Calculated properties

SnGeSi4 (space group P-3m1), In substituting for Sn, 1 in 6 by DFT-HSE06 -> average DOS within approximately ±0.4 eV of the Fermi level 0.060 states/eV per atom
Hf2Ti5N7 (space group R-3m), O substituting for N (site 1 of 4), 14.3% O by DFT-HSE06 -> average DOS within approximately ±0.4 eV of the Fermi level 0.309 states/eV per atom